Calculated properties

orthorhombic TiCoSi (titanium cobalt silicide) (Pnma), neutral Si vacancy (VSi), Si-rich chemical potentials; r²SCAN; E_f: 4.08 eV